Calculated properties

Crystal	Symmetry	Case	Method	Lowest optical phonon at the zone centre (negative if imaginary) [cm⁻¹]
C3 Ge1 Ta4	P-43m	+1% uniaxial strain along [001]	LDA	96.32